Relaxed structures from a DFT study of OH adsorbed on bare α-Al2O3(1-102)

They can include metastable forms and reference structures, such as a clean host or a free molecule. Learned potentials proposed many of the starting structures, and made any amorphous part.

A slab (Al60HO91, net moment 1 μB), relaxed in r2SCAN+rVV10 with the first 50 atoms held:
152
Lattice="10.7983 0 0 0.6738 11.2722 0 0 0 26" pbc="T T F"
O 1.942 0.214 5
O 6.597 0.615 5
O 8.556 2.468 5
O 2.412 2.869 5
O 4.371 4.723 5
O 9.026 5.123 5
O 10.985 6.977 5
O 4.841 7.378 5
O 6.8 9.231 5
O 0.657 9.632 5
Al 8.32 0.701 5.405
Al 1.066 1.7 5.405
Al 4.136 2.955 5.405
Al 7.68 3.955 5.405
Al 10.749 5.21 5.405
Al 3.495 6.209 5.405
Al 6.565 7.464 5.405
Al 10.109 8.464 5.405
Al 2.38 9.719 5.405
Al 5.924 10.718 5.405
O 10.227 0.906 5.92
O 4.373 1.151 5.92
O 6.042 3.16 5.92
O 10.987 3.405 5.92
O 1.858 5.415 5.92
O 6.802 5.66 5.92
O 8.472 7.669 5.92
O 2.618 7.914 5.92
O 4.287 9.924 5.92
O 9.231 10.169 5.92
Al 2.884 0.315 6.686
Al 6.163 1.457 6.686
Al 9.498 2.569 6.686
Al 1.978 3.712 6.686
Al 5.314 4.824 6.686
Al 8.592 5.966 6.686
Al 1.129 7.078 6.686
Al 4.408 8.221 6.686
Al 7.743 9.333 6.686
Al 11.021 10.475 6.686
O 7.975 1.323 7.135
O 1.775 1.754 7.135
O 3.791 3.577 7.135
O 8.389 4.008 7.135
O 10.404 5.831 7.135
O 4.204 6.263 7.135
O 6.22 8.086 7.135
O 10.818 8.517 7.135
O 2.035 10.34 7.135
O 6.633 10.772 7.135
O 5.487 1.726 8.409
O 10.096 2.152 8.413
O 1.302 3.978 8.414
O 5.91 4.407 8.411
O 7.917 6.234 8.412
O 1.724 6.66 8.412
O 3.73 8.487 8.411
O 8.338 8.915 8.411
O 10.345 10.744 8.412
O 4.152 11.17 8.409
Al 8.593 0.929 8.804
Al 1.107 2.052 8.807
Al 4.408 3.181 8.805
Al 7.72 4.305 8.805
Al 11.024 5.436 8.804
Al 3.534 6.559 8.804
Al 6.837 7.69 8.803
Al 10.147 8.817 8.803
Al 2.656 9.947 8.804
Al 5.958 11.072 8.802
O 7.096 0.097 9.495
O 1.234 0.345 9.501
O 2.913 2.347 9.504
O 7.85 2.599 9.498
O 9.528 4.605 9.498
O 3.66 4.852 9.499
O 5.34 6.858 9.496
O 10.277 7.11 9.498
O 1.155 9.115 9.497
O 6.091 9.363 9.496
Al 3.038 0.643 10.207
Al 6.352 1.767 10.189
Al 9.665 2.898 10.193
Al 2.162 4.018 10.199
Al 5.47 5.151 10.19
Al 8.781 6.278 10.189
Al 1.286 7.407 10.189
Al 4.594 8.531 10.189
Al 7.893 9.664 10.19
Al 11.211 10.787 10.19
O 4.849 0.544 10.573
O 9.458 0.97 10.582
O 0.673 2.79 10.592
O 5.276 3.226 10.578
O 7.281 5.055 10.582
O 1.088 5.48 10.584
O 3.093 7.308 10.583
O 7.702 7.735 10.582
O 9.705 9.562 10.58
O 3.518 9.987 10.573
O 2.379 0.916 11.897
O 6.971 1.367 11.858
O 8.986 3.198 11.858
O 2.783 3.621 11.865
O 4.797 5.449 11.857
O 9.398 5.887 11.86
O 0.616 7.707 11.859
O 5.211 8.126 11.856
O 7.22 9.965 11.859
O 1.026 10.389 11.864
Al 5.413 0.132 12.3
Al 8.772 1.251 12.299
Al 1.304 2.344 12.33
Al 4.59 3.484 12.303
Al 7.877 4.638 12.308
Al 0.41 5.745 12.309
Al 3.691 6.89 12.305
Al 7.019 7.999 12.305
Al 10.3 9.133 12.292
Al 2.869 10.299 12.303
O 4.743 1.8 13.047
O 4.627 10.532 13.049
O 10.57 1.543 13.076
O 6.389 3.811 13.072
O 0.534 4.048 13.079
O 2.2 6.06 13.071
O 7.148 6.303 13.074
O 8.816 8.314 13.072
O 2.955 8.574 13.086
O 9.566 10.81 13.068
Al 6.613 2.005 13.578
Al 9.7 3.251 13.587
Al 2.427 4.255 13.592
Al 5.509 5.499 13.585
Al 9.05 6.506 13.591
Al 1.332 7.763 13.586
Al 4.863 8.757 13.587
Al 7.93 10.011 13.579
Al 11.421 11.015 13.567
Al 3.184 0.999 13.889
O 6.379 0.225 14.009
O 8.341 2.083 13.984
O 2.199 2.489 14.006
O 4.153 4.335 13.986
O 8.822 4.739 13.991
O 10.774 6.604 13.994
O 4.63 6.987 13.986
O 6.589 8.843 13.994
O 11.249 9.252 14.002
O 2.357 11.147 13.979
H 4.825 0.229 15.3
O 3.944 0.612 15.473

A slab (Al60HO91, net moment 1 μB), relaxed in r2SCAN+rVV10 with the first 50 atoms held:
152
Lattice="10.7983 0 0 0.6738 11.2722 0 0 0 26" pbc="T T F"
O 1.942 0.214 5
O 6.597 0.615 5
O 8.556 2.468 5
O 2.412 2.869 5
O 4.371 4.723 5
O 9.026 5.123 5
O 10.985 6.977 5
O 4.841 7.378 5
O 6.8 9.231 5
O 0.657 9.632 5
Al 8.32 0.701 5.405
Al 1.066 1.7 5.405
Al 4.136 2.955 5.405
Al 7.68 3.955 5.405
Al 10.749 5.21 5.405
Al 3.495 6.209 5.405
Al 6.565 7.464 5.405
Al 10.109 8.464 5.405
Al 2.38 9.719 5.405
Al 5.924 10.718 5.405
O 10.227 0.906 5.92
O 4.373 1.151 5.92
O 6.042 3.16 5.92
O 10.987 3.405 5.92
O 1.858 5.415 5.92
O 6.802 5.66 5.92
O 8.472 7.669 5.92
O 2.618 7.914 5.92
O 4.287 9.924 5.92
O 9.231 10.169 5.92
Al 2.884 0.315 6.686
Al 6.163 1.457 6.686
Al 9.498 2.569 6.686
Al 1.978 3.712 6.686
Al 5.314 4.824 6.686
Al 8.592 5.966 6.686
Al 1.129 7.078 6.686
Al 4.408 8.221 6.686
Al 7.743 9.333 6.686
Al 11.021 10.475 6.686
O 7.975 1.323 7.135
O 1.775 1.754 7.135
O 3.791 3.577 7.135
O 8.389 4.008 7.135
O 10.404 5.831 7.135
O 4.204 6.263 7.135
O 6.22 8.086 7.135
O 10.818 8.517 7.135
O 2.035 10.34 7.135
O 6.633 10.772 7.135
O 5.486 1.726 8.412
O 10.092 2.153 8.409
O 1.302 3.981 8.41
O 5.911 4.407 8.414
O 7.915 6.231 8.414
O 1.725 6.662 8.411
O 3.732 8.489 8.412
O 8.338 8.914 8.412
O 10.344 10.742 8.411
O 4.153 11.169 8.411
Al 8.596 0.93 8.805
Al 1.099 2.053 8.801
Al 4.409 3.183 8.804
Al 7.722 4.306 8.806
Al 11.021 5.437 8.805
Al 3.534 6.56 8.805
Al 6.839 7.689 8.804
Al 10.148 8.814 8.805
Al 2.651 9.944 8.803
Al 5.963 11.071 8.803
O 7.095 0.097 9.497
O 1.233 0.345 9.496
O 2.912 2.351 9.495
O 7.848 2.6 9.5
O 9.527 4.603 9.503
O 3.665 4.854 9.5
O 5.343 6.858 9.499
O 10.274 7.107 9.5
O 1.155 9.113 9.497
O 6.093 9.364 9.498
Al 3.036 0.645 10.187
Al 6.353 1.769 10.19
Al 9.65 2.899 10.206
Al 2.165 4.021 10.185
Al 5.48 5.151 10.193
Al 8.775 6.271 10.199
Al 1.283 7.406 10.191
Al 4.597 8.532 10.188
Al 7.901 9.662 10.189
Al 11.206 10.787 10.191
O 4.846 0.543 10.58
O 9.458 0.971 10.576
O 0.665 2.799 10.571
O 5.274 3.224 10.583
O 7.287 5.044 10.595
O 1.092 5.481 10.579
O 3.095 7.31 10.582
O 7.703 7.733 10.584
O 9.707 9.564 10.583
O 3.516 9.988 10.581
O 2.361 0.945 11.857
O 6.963 1.372 11.861
O 8.999 3.174 11.89
O 2.789 3.62 11.859
O 4.799 5.45 11.86
O 9.401 5.877 11.867
O 0.61 7.708 11.86
O 5.214 8.138 11.86
O 7.23 9.958 11.858
O 1.025 10.388 11.861
Al 5.448 0.116 12.292
Al 8.806 1.287 12.31
Al 1.226 2.383 12.294
Al 4.591 3.499 12.301
Al 7.918 4.592 12.334
Al 0.406 5.741 12.303
Al 3.693 6.895 12.305
Al 7.028 7.999 12.31
Al 10.304 9.154 12.309
Al 2.83 10.25 12.299
O 0.566 4.055 13.046
O 10.571 1.524 13.062
O 4.707 1.792 13.069
O 6.38 3.799 13.082
O 2.204 6.072 13.068
O 7.15 6.302 13.079
O 8.817 8.315 13.075
O 2.964 8.559 13.076
O 4.631 10.565 13.065
O 9.57 10.827 13.085
Al 3.086 0.974 13.571
Al 6.579 1.99 13.573
Al 2.417 4.278 13.568
Al 5.519 5.505 13.582
Al 9.047 6.509 13.59
Al 1.321 7.76 13.585
Al 4.868 8.759 13.588
Al 7.942 10.019 13.587
Al 0.679 11.023 13.599
Al 9.795 3.233 13.869
O 6.377 0.228 13.996
O 8.302 2.117 13.976
O 2.223 2.482 13.984
O 4.144 4.338 13.984
O 8.818 4.743 13.999
O 10.775 6.588 13.996
O 4.636 6.989 13.991
O 6.591 8.852 13.993
O 11.248 9.25 13.994
O 2.41 11.101 13.995
O 10.516 2.865 15.479
H 10.537 3.591 16.111

A slab (Al60HO91, net moment 1 μB), relaxed in r2SCAN+rVV10 with the first 50 atoms held:
152
Lattice="10.7983 0 0 0.6738 11.2722 0 0 0 26" pbc="T T F"
O 1.942 0.214 5
O 6.597 0.615 5
O 8.556 2.468 5
O 2.412 2.869 5
O 4.371 4.723 5
O 9.026 5.123 5
O 10.985 6.977 5
O 4.841 7.378 5
O 6.8 9.231 5
O 0.657 9.632 5
Al 8.32 0.701 5.405
Al 1.066 1.7 5.405
Al 4.136 2.955 5.405
Al 7.68 3.955 5.405
Al 10.749 5.21 5.405
Al 3.495 6.209 5.405
Al 6.565 7.464 5.405
Al 10.109 8.464 5.405
Al 2.38 9.719 5.405
Al 5.924 10.718 5.405
O 10.227 0.906 5.92
O 4.373 1.151 5.92
O 6.042 3.16 5.92
O 10.987 3.405 5.92
O 1.858 5.415 5.92
O 6.802 5.66 5.92
O 8.472 7.669 5.92
O 2.618 7.914 5.92
O 4.287 9.924 5.92
O 9.231 10.169 5.92
Al 2.884 0.315 6.686
Al 6.163 1.457 6.686
Al 9.498 2.569 6.686
Al 1.978 3.712 6.686
Al 5.314 4.824 6.686
Al 8.592 5.966 6.686
Al 1.129 7.078 6.686
Al 4.408 8.221 6.686
Al 7.743 9.333 6.686
Al 11.021 10.475 6.686
O 7.975 1.323 7.135
O 1.775 1.754 7.135
O 3.791 3.577 7.135
O 8.389 4.008 7.135
O 10.404 5.831 7.135
O 4.204 6.263 7.135
O 6.22 8.086 7.135
O 10.818 8.517 7.135
O 2.035 10.34 7.135
O 6.633 10.772 7.135
O 5.488 1.727 8.408
O 10.094 2.15 8.415
O 1.3 3.977 8.414
O 5.912 4.408 8.41
O 7.918 6.235 8.412
O 1.723 6.66 8.412
O 3.73 8.488 8.411
O 8.339 8.916 8.413
O 10.345 10.742 8.414
O 4.151 11.17 8.408
Al 8.596 0.927 8.805
Al 1.107 2.051 8.807
Al 4.406 3.181 8.803
Al 7.722 4.305 8.805
Al 11.024 5.435 8.804
Al 3.532 6.559 8.803
Al 6.837 7.69 8.802
Al 10.15 8.818 8.804
Al 2.655 9.948 8.807
Al 5.955 11.071 8.799
O 7.097 0.097 9.498
O 1.232 0.345 9.501
O 2.912 2.348 9.5
O 7.85 2.598 9.504
O 9.528 4.602 9.501
O 3.66 4.852 9.497
O 5.341 6.859 9.493
O 10.277 7.11 9.498
O 1.154 9.115 9.501
O 6.093 9.364 9.498
Al 3.031 0.645 10.208
Al 6.352 1.766 10.184
Al 9.665 2.893 10.198
Al 2.16 4.016 10.198
Al 5.471 5.153 10.184
Al 8.783 6.277 10.188
Al 1.284 7.408 10.192
Al 4.591 8.534 10.188
Al 7.897 9.664 10.188
Al 11.213 10.787 10.199
O 4.85 0.544 10.56
O 9.457 0.968 10.589
O 0.672 2.787 10.596
O 5.279 3.227 10.573
O 7.281 5.057 10.581
O 1.087 5.479 10.584
O 3.093 7.306 10.58
O 7.704 7.735 10.581
O 9.705 9.564 10.588
O 3.517 9.989 10.579
O 2.393 0.921 11.889
O 6.97 1.351 11.87
O 8.982 3.19 11.865
O 2.782 3.627 11.861
O 4.797 5.452 11.85
O 9.397 5.881 11.861
O 0.614 7.705 11.861
O 5.22 8.124 11.851
O 7.218 9.964 11.864
O 1.024 10.398 11.873
Al 5.404 0.132 12.271
Al 8.779 1.235 12.314
Al 1.305 2.337 12.337
Al 4.582 3.496 12.288
Al 7.883 4.64 12.303
Al 0.415 5.74 12.313
Al 3.682 6.885 12.302
Al 7.02 7.989 12.295
Al 10.311 9.145 12.307
Al 2.868 10.311 12.327
O 4.753 1.803 13.008
O 4.647 10.53 13.048
O 10.564 1.54 13.097
O 6.391 3.823 13.059
O 0.533 4.043 13.079
O 2.2 6.054 13.076
O 7.149 6.306 13.079
O 8.807 8.309 13.071
O 2.961 8.561 13.071
O 9.554 10.807 13.087
Al 6.586 2.046 13.568
Al 9.705 3.245 13.587
Al 2.436 4.244 13.596
Al 5.506 5.501 13.579
Al 9.054 6.501 13.591
Al 1.328 7.763 13.586
Al 4.856 8.75 13.567
Al 7.944 9.982 13.571
Al 0.688 11.007 13.603
Al 3.161 0.986 13.849
O 6.394 0.235 14.013
O 8.314 2.083 13.987
O 2.203 2.489 14.003
O 4.166 4.332 13.982
O 8.82 4.73 13.992
O 10.774 6.594 13.994
O 4.635 6.989 13.986
O 6.581 8.86 14.012
O 11.235 9.242 13.997
O 2.403 11.098 14.017
O 4.201 0.819 15.364
H 5.208 11.217 15.593
